Calculated properties

| crystal | case | method | result |
|---|---|---|---|
| gas-phase protolysis Pt(MeCp)(CH3)3 + HCl → Pt(MeCp)(CH3)2Cl + CH4 | - | ωB97X-D3(BJ) | Pt–C bond distance (reacting bond, first reactant) 2.05 Å; Mayer's bond order for the reacting platinum-carbon bond in the first-listed reactant 0.95; Hirshfeld charge of Pt in the first reactant 0.49 e; length of the hydrogen–chlorine bond that reacts in the second reactant 1.28 Å; Mayer bond order in reactant 2 of the H–Cl bond involved in the reaction 0.99 |
| the transition state of the gas-phase protolysis Pt(MeCp)(CH3)3 + HCl → Pt(CH3)3Cl + MeCpH | singlet path; MeCpH: 1-methylcyclopentadiene | ωB97X-D3(BJ) | d(Pt–C) of the breaking bond 2.33 Å; bond order (Mayer) of the Pt–C bond undergoing cleavage 0.94; d(H–Cl) of the breaking bond 1.32 Å; bond order (Mayer) of the H–Cl bond undergoing cleavage 0.85; forming Pt–Cl bond length 3.00 Å; Mayer bond order of the forming Pt-Cl bond 0.21 |
| gas-phase protolysis Pt(MeCp)(CH3)3 + H2O2 → Pt(MeCp)(CH3)2(OOH) + CH4 | - | ωB97X-D3(BJ) | Pt–C bond distance (reacting bond, first reactant) 2.05 Å; Mayer's bond order for the reacting platinum-carbon bond in the first-listed reactant 0.95; Hirshfeld charge of Pt in the first reactant 0.49 e; length of the hydrogen–oxygen bond that reacts in the second reactant 0.97 Å; Mayer bond order in reactant 2 of the H–O bond involved in the reaction 0.98 |
| the product complex of the gas-phase protolysis Pt(MeCp)(CH3)3 + N2H4 → Pt(NH2NH)(CH3)3 + MeCpH | singlet; MeCpH: 1-methylcyclopentadiene | ωB97X-D3(BJ) | r_Pt–C (bond cleaved in the reaction) 2.44 Å; Pt-C Mayer bond order (bond broken by the reaction) 0.54; r_H–N (bond cleaved in the reaction) 2.61 Å; H-N Mayer bond order (bond broken by the reaction) 0.00; separation of the platinum and nitrogen atoms between which the reaction forms a bond 2.10 Å; bond order (Mayer) of the Pt–N bond formed on going from reactants to products 1.00 |
| transition state of the gas-phase protolysis Pt(CH3)3Cp + HCl → Pt(CH3)2CpCl + CH4 | step 2 of 2 on the singlet surface | ωB97X-D3(BJ) | r_Pt–C (bond cleaved in the reaction) 2.48 Å; Pt-C Mayer bond order (bond broken by the reaction) 0.37; r_H–Cl (bond cleaved in the reaction) 2.24 Å; H-Cl Mayer bond order (bond broken by the reaction) 0.17; separation of the platinum and chlorine atoms between which the reaction forms a bond 3.28 Å; bond order (Mayer) of the Pt–Cl bond formed on going from reactants to products 0.23 |
| transition state of the gas-phase protolysis Pt(CH3)2(cod) + CH3OH → Pt(CH3O)(CH3)(cod) + CH4 | singlet path; cod: 1,5-cyclooctadiene | ωB97X-D3(BJ) | d(Pt–C) of the breaking bond 2.41 Å; bond order (Mayer) of the Pt–C bond undergoing cleavage 0.48; d(H–O) of the breaking bond 1.24 Å; bond order (Mayer) of the H–O bond undergoing cleavage 0.41; forming Pt–O bond length 2.27 Å; Mayer bond order of the forming Pt-O bond 0.29 |
| transition state of the gas-phase protolysis Pt(CH3)2(cod) + HCOOH → Pt(HCOO)(CH3)(cod) + CH4 | singlet path; cod: 1,5-cyclooctadiene | ωB97X-D3(BJ) | d(Pt–C) of the breaking bond 2.25 Å; bond order (Mayer) of the Pt–C bond undergoing cleavage 0.50; d(H–O) of the breaking bond 1.41 Å; bond order (Mayer) of the H–O bond undergoing cleavage 0.28; forming Pt–O bond length 2.76 Å; Mayer bond order of the forming Pt-O bond 0.23 |
| the reactant complex of the gas-phase ligand exchange Pt(CH3)3Cp + BH3 → PtH(CH3)2Cp + BH2CH3 | singlet | ωB97X-D3(BJ) | r_Pt–C (bond cleaved in the reaction) 2.02 Å; Pt-C Mayer bond order (bond broken by the reaction) 1.01; r_B–H (bond cleaved in the reaction) 1.29 Å; B-H Mayer bond order (bond broken by the reaction) 0.58; separation of the platinum and hydrogen atoms between which the reaction forms a bond 1.77 Å; bond order (Mayer) of the Pt–H bond formed on going from reactants to products 0.33 |